{"formula": "interstitial O in amorphous In-Ga oxide (In:Ga = 1:1)", "case": "at a site where it rests at charge 0 as a peroxide ion, with O bonded to In at 2.17 Å, In at 2.19 Å, and O bonded to Ga at 1.96 Å, Ga at 2.20 Å, In at 2.29 Å, Fermi level at the conduction band minimum, against ½O2", "xc": "HSE06 (relaxed in HSE06)", "remark": "a learned potential made the glass; not checked against measurements, and a related check on crystals missed; one site in one model; includes a lasting rearrangement of the glass", "formation energy (charge -1) [eV]": 0.59, "formation energy (charge -2) [eV]": -0.95}
{"formula": "O interstitial near the Al2O3–Ge(001) interface", "case": "6.3 Å into the amorphous Al2O3 from interface 2, the lower (001) face of Ge against Al2O3, bonded to 1 Al + 1 O at charge 0, Fermi level at the VBM of Ge, against O2 molecules", "xc": "hybrid DFT (HSE06)", "remark": "one site in one model; not checked against measurements", "formation energy (charge 0) [eV]": 1.68}
{"formula": "interstitial O2 in amorphous In-Ga-O (In:Ga = 1:5)", "case": "adjacent to a void, where the 0 charge state is a spin-triplet O2 molecule with one O coordinated to In at 2.55 Å and the other to no cation, EF at the conduction band edge, with respect to gaseous O2", "xc": "DFT (r2SCAN)", "remark": "a learned potential made the glass; not checked against measurements, and a related check on crystals missed; without dispersion; one site in one model", "formation energy (charge -1) [eV]": 0.12, "formation energy (charge -2) [eV]": -0.36}
{"formula": "RhF2 adsorbed on the Al(CH3)-precovered (5.9 nm⁻²), Al/Rh-terminated RhAl(110) surface", "case": "surface cell area 1.01 nm²", "xc": "r2SCAN+rVV10//rev-vdW-DF2", "remark": "the same calculation in rev-vdW-DF2 missed its lab check on clean surfaces; the layer rearranges into a higher form than its reference, and a lower one may exist", "formation energy (against Rh(s), HF(g) and H2(g)) [eV]": 0.15, "change in adsorption energy from the clean surface (positive if weaker) [eV]": 0.54}
{"formula": "interstitial C near the interface of amorphous HfO2 on amorphous InGaZn4O7", "case": "1.1 Å into the amorphous InGaZn4O7 from interface 2, bonded to 3 O at charge +4, bonded to 1 In + 2 O at charge 0, Fermi level at the VBM of amorphous InGaZn4O7, against graphite", "xc": "DFT (r2SCAN)", "remark": "one site in one model; its depth differs with its charge; not checked against measurements", "formation energy (charge +3) [eV]": -2.53, "formation energy (charge +2) [eV]": -1.31}
{"formula": "cyclo[CH(O)CHCHCHCH] adsorbed on Rh(100)", "xc": "rev-vdW-DF2", "remark": "this method missed its lab check", "formation energy (against H2O(g), CH4(g) and H2(g)) [eV]": 4.19}
{"formula": "an O vacancy near the interface of amorphous La2O3 on amorphous HfO2", "case": "5.7 Å into the amorphous La2O3 from interface 1, at a site bonded to 4 La, Fermi level at the VBM of amorphous La2O3, against O2 molecules", "xc": "HISS", "remark": "one site in one model; a nearby site is lower; a lower state of another sort isn't counted; not converged with the cell's size; not checked against measurements", "formation energy (charge +1) [eV]": 1.92}
{"formula": "V_O near the interface of amorphous HfO2 deposited on monolayer WSe2", "case": "a-HfO2, distance to interface 1: 2.0 Å, site coordination: 3 Hf, EF = E_VBM(ML WSe2), reference: O2 molecule", "xc": "r2SCAN+rVV10", "remark": "one site in one model; the defect moves or rebonds away from this site; includes a wider rearrangement of the stack; a lower structure may be missing; not checked against measurements", "formation energy (charge +2) [eV]": 3.83}
{"formula": "one more O atom on CoAl(110) with Al/Co termination and 6.6 O per nm² already adsorbed", "case": "surface cell area 0.91 nm²", "xc": "r2SCAN+rVV10//rev-vdW-DF2", "remark": "the same calculation in rev-vdW-DF2 missed its lab check on clean surfaces; the energy of spin polarization is rev-vdW-DF2's; the slab's lower magnetic state isn't used", "formation energy (against H2O(g) and H2(g)) [eV]": -1.12, "change in adsorption energy from the clean surface (positive if weaker) [eV]": -0.29}
{"formula": "an O vacancy holding one H in amorphous In-Mg oxide (In:Mg = 5:1)", "case": "mean over sites, Fermi level at the conduction band minimum, against ½O2 and ½H2", "xc": "hybrid DFT (HSE06)", "remark": "a learned potential made the glass; not checked against measurements", "formation energy (charge +1) [eV]": 2.69}
{"formula": "one F atom replacing one O atom in a-InGaZnO4", "case": "O site, d(O–Ga) = 1.84, 1.88 Å and d(O–Zn) = 2.03 Å in the pristine structure, EF = E_CBM, chemical potentials from ½F2 and ½O2", "xc": "HISS", "remark": "a learned potential made the glass; not checked against measurements; one site in one model; includes a lasting rearrangement of the glass", "formation energy (charge +1) [eV]": -0.33}
{"formula": "an Al vacancy near the interface of pseudomorphic Al0.25Ga0.75N on GaN(0001)", "case": "1.6 Å into the Al0.25Ga0.75N from interface 1, the Ga face, (0001), of GaN against Al0.25Ga0.75N, at a site bonded to 4 N, Fermi level at the VBM of GaN, against fcc Al", "xc": "HISS", "remark": "one site in one model; the defect moves or rebonds away from this site; a hybrid's energy for a metal is a doubtful reference; not checked against measurements", "formation energy (charge +4) [eV]": 6.16, "formation energy (charge +3) [eV]": 6.63, "formation energy (charge +2) [eV]": 8.23}
{"formula": "Al on Ga's site near the interface of amorphous Al2O3 on amorphous InGaZnO4", "case": "6.3 Å into the amorphous InGaZnO4 from interface 1, at a site bonded to 4 O, Fermi level at the VBM of amorphous InGaZnO4, against fcc Al and α-Ga", "xc": "HISS", "remark": "one site in one model; a hybrid's energy for a metal is a doubtful reference; not checked against measurements", "formation energy (charge 0) [eV]": -2.87}
{"formula": "silicon vacancy close to the Si(001)/Si4O5N2 interface", "case": "in Si, d = 5.1 Å from interface 1, site CN = 4 (Si), EF − EV(Si) = 0, referenced to Si", "xc": "HISS", "remark": "one site in one model; a nearby site is lower; a lower state of another sort isn't counted; not checked against measurements", "formation energy (charge 0) [eV]": 2.99}
{"formula": "SiH3SiH2SiH2(ads) on NbSi2(10-12) with Si termination and a precoverage of 13.7 Si/nm²", "case": "surface cell area 1.53 nm²", "xc": "RPBE//rev-vdW-DF2", "remark": "the same calculation in rev-vdW-DF2 missed its lab check on clean surfaces; the layer has a lower arrangement that the search missed", "formation energy (against SiH4(g) and H2(g)) [eV]": -0.02}
{"formula": "Cu(P(CH3)3)Cp adsorbed on Al-terminated θ-CuAl2(001) precovered with 6.0 C2H5 per nm²", "case": "surface cell area 1.83 nm²", "xc": "optB88-vdW//rev-vdW-DF2", "remark": "the same calculation in rev-vdW-DF2 missed its lab check on clean surfaces; the search may have missed a lower arrangement of the layer", "formation energy (against Cu(P(CH3)3)Cp(g)) [eV]": -0.79}
{"formula": "adsorbed ZnF on Pt(111)", "xc": "RPBE//rev-vdW-DF2", "remark": "the same calculation in rev-vdW-DF2 missed its lab check", "formation energy (against Zn(s), HF(g) and H2(g)) [eV]": -1.14}
{"formula": "atomic H adsorbed on Al/Ni-terminated NiAl(110) precovered with 3.0 (EtCp) per nm²", "case": "1.64 nm² cell", "xc": "RPBE//rev-vdW-DF2", "remark": "the same calculation in rev-vdW-DF2 missed its lab check on clean surfaces", "formation energy (against H2(g)) [eV]": -0.23}
{"formula": "C vacancy near the SiO2/SiC (4H) interface on the polar faces, structure model 3", "case": "6.4 Å into the 4H-SiC from interface 1, the Si face, (0001), of 4H-SiC against SiO2, at a site bonded to 4 Si, Fermi level at the VBM of 4H-SiC, against graphite", "xc": "DFT (r2SCAN)", "remark": "one site in one model; not checked against measurements", "formation energy (charge +2) [eV]": 2.32, "formation energy (charge +1) [eV]": 3.43, "formation energy (charge 0) [eV]": 4.76, "formation energy (charge -1) [eV]": 7.01, "formation energy (charge -2) [eV]": 9.42}
{"formula": "Me-amd adsorbed on Co(0001)", "case": "Me-amd: N,N'-dimethylacetamidinate", "xc": "optB88-vdW//rev-vdW-DF2", "remark": "the same calculation in rev-vdW-DF2 missed its lab check", "formation energy (against CH4(g), NH3(g) and H2(g)) [eV]": 3.04}
{"formula": "SiH2CH3 on the Si-terminated (110) surface of Mo3Si precovered with 7.4 Br/nm²", "case": "surface cell area 1.35 nm²", "xc": "RPBE//rev-vdW-DF2", "remark": "the same calculation in rev-vdW-DF2 missed its lab check on clean surfaces", "formation energy (against CH4(g), SiH4(g) and H2(g)) [eV]": 1.46, "change in adsorption energy from the clean surface (positive if weaker) [eV]": 1.86}
{"formula": "Al(CH3)2 adsorbed on Al/Cu-terminated η2-CuAl(001) (axes b < c < a)", "xc": "RPBE//rev-vdW-DF2", "remark": "the same calculation in rev-vdW-DF2 missed its lab check", "formation energy (against Al(s), CH4(g) and H2(g)) [eV]": 1.18}
{"formula": "O vacancy near the interface of HfO2/SiO2 on Si(001) (model 2)", "case": "1.1 Å into the amorphous HfO2 from interface 3, the second interface of SiO2 with HfO2, at a site bonded to 2 Hf + 1 Si, Fermi level at the VBM of Si, against O2 molecules", "xc": "HISS", "remark": "one site in one model; not checked against measurements", "formation energy (charge +1) [eV]": 6.10, "formation energy (charge 0) [eV]": 6.00}
{"formula": "cyclo-CH(O)CHCHCHCHCH_ads at the Ir(100) surface", "xc": "optB88-vdW//rev-vdW-DF2", "remark": "the same calculation in rev-vdW-DF2 missed its lab check", "formation energy (against H2O(g), CH4(g) and H2(g)) [eV]": 4.80}